First-principles data

crystal & space group & system & method & remark & result & measured \\
\hline
Ti4Pd3PtGe4 & P-43m & - & BEEF-vdW & - & bulk modulus B_0 128 GPa & - \\
YRhC2 & Amm2 & -2% uniaxial strain along [010] & hybrid DFT (HSE06) & - & calculated VBM–CBM gap 0.0 eV & - \\
Ca2AgY & P4mm & - & WC & - & atomic volume 31 Å3/atom & - \\
B3N2Sb & P3m1 & - & rev-vdW-DF2 & - & formation energy per atom 0.1 eV per atom & - \\
InZrTe & P4/nmm & - & mBEEF & - & formation energy per atom -0.4 eV per atom & - \\
NbNi6Ga & P4/mmm & - & BEEF-vdW & - & formation energy per atom -0.3 eV per atom & - \\
NiBi2 & C2/m & at 1.5 gigapascals & DFT (r2SCAN) & without LO-TO splitting & highest phonon wavenumber at q = 0 (without LO–TO splitting) 215 cm⁻¹ & - \\
B12SiC & R3m & - & PET-OMat-S (machine-learned potential) & - & formation energy per atom 0.0 eV per atom & - \\
MgCd3SeTe3 & P3m1 & -0.75% uniaxial strain along [11-20] & HSEsol & - & calculated minimum direct band gap 1.337 eV; strain energy per atom 0.232 meV atom⁻¹; σ_uniaxial (tensile > 0) -0.311 GPa & - \\
Sc6Pt4AlGa & C2/m & - & DFT (r2SCAN) & - & D_calc 8.439 g/cm³; average distance from each atom to its closest neighbor 2.709 Å; lattice constant a 5.627 Å; unit-cell edge length b 14.56 Å; unit-cell parameter c 5.627 Å; conventional unit-cell parameter β 101.9 deg & - \\
YTaAs & I4/mmm & +2.25% (001) biaxial strain & DFT (LDA) & - & calculated VBM–CBM gap 0.0 eV & - \\
MoNb4CN4 & P3m1 & - & DFT-PBEsol & - & formation energy per atom -1.0 eV per atom & - \\
BaLa2Se3 & P-3m1 & - & PET-MAD-S 1.6 (machine-learned potential) & - & lowest ω_opt(Γ) (< 0 if imaginary) 70.88 cm⁻¹ & - \\
Ga4Te3Se & P3m1 & at 1.5 GPa & r2SCAN+D3(BJ) & - & relative volume change -4.886 % & - \\
cadmium titanate & R3c & - & DFT (r2SCAN) & - & D_calc 6.117 g/cm³; average distance from each atom to its closest neighbor 1.939 Å; lattice constant a 5.355 Å; unit-cell parameter c 13.66 Å; average Cd-site bond length (6 nearest neighbors) 2.351 Å & CdTiO3 (orthorhombic, Pnma): density 6.5 g/cm³ (298 K) \\
SiCN2 & Pmn21 & +3% (001) biaxial strain & DD-r2SCANH & - & calculated minimum direct band gap 3.571 eV & - \\
hafnium molybdate & P-3m1 & - & HSE06+D3 & - & atomic volume 16 Å3/atom & - \\
γ-GaSe & R3m & - & PBEsol+D3(BJ) & doubtful: it includes the strain energy of another functional's geometry & formation energy per atom -0.5 eV per atom & GaSe (phase not stated): formation enthalpy -35 kcal/mol (298 K, combustion calorimetry) \\
Rh2NiAl3 & P4/mmm & - & HSE12s & - & calculated VBM–CBM gap 0.0 eV & - \\
BaBiO2I & I4mm & - & hybrid DFT (HSE06) & without LO-TO splitting & highest phonon wavenumber at q = 0 (without LO–TO splitting) 408 cm⁻¹ & - \\
ZrIrNiSi2 & I-4m2 & at the lattice parameters of ZrCoNiSi2 & DFT-PBEsol & without LO-TO splitting & highest phonon wavenumber at q = 0 (without LO–TO splitting) 644 cm⁻¹ & - \\
barium triselenide & Pc & - & DFT-PBEsol & - & formation energy per atom -1.0 eV per atom & - \\
LaAuSO2 & P21 & -1.2% (001) biaxial strain & MACE-MPA-0 (machine-learned potential) & doubtful: this method may have relaxed the cell to another structure than the given one; without LO-TO splitting & highest phonon wavenumber at q = 0 (without LO–TO splitting) 552 cm⁻¹ & - \\
AgBGeO4 & I-4 & - & PBEsol+D3(BJ) & doubtful: it includes the strain energy of another functional's geometry & formation energy per atom -1.6 eV per atom & - \\